DFT results

InGa3Sb2As2 [Amm2] | PBE | mean distance from As to its 4 nearest neighbours: 2.587 Å
In₂Ga₂Al₂Sb₅As [Pm] | r²SCAN | mean distance from As to its 4 nearest neighbours: 2.574 Å | mean distance from Sb to its 4 nearest neighbours: 2.718 Å
In2As3Sc3N8 [Pm] | r²SCAN | mean distance from As to its 4 nearest neighbours: 2.251 Å
Fe₄Sb₃AsS₄ [P1] | PBEsol | mean distance from As to its 4 nearest neighbours: 2.479 Å
In₃Ga₃AsP₅ [Cm] | PBEsol | mean distance from As to its 4 nearest neighbours: 2.530 Å | mean distance from P to its 4 nearest neighbours: 2.458 Å
In₃Sb₂As [Cmc2₁] | PBEsol | mean distance from As to its 4 nearest neighbours: 2.647 Å
InGaAlAs₃ [Pm] | r²SCAN | mean distance from As to its 4 nearest neighbours: 2.520 Å
Al₃SbAs₂ [Cmc2₁] | PBEsol | mean distance from As to its 4 nearest neighbours: 2.468 Å
Ni₂PAsS₂ [P2₁] | PBE | mean distance from As to its 4 nearest neighbours: 2.369 Å
ordered In₀.₂Ga₀.₄Al₀.₄As [Cm] | PBE | mean distance from As to its 4 nearest neighbours: 2.525 Å